First-principles data

r2SCAN meta-GGA run on AlGaS2Se (space group Cm), lead substituting for aluminum, substitution level 1/6 finished: M_tot per cell = 1 μ_B, maximum site-projected spin moment = 0.224 μ_B